Computed values

PBEsol gives RhInSn (Ima2) a mean distance from In to its 15 nearest neighbours of 3.215 Å.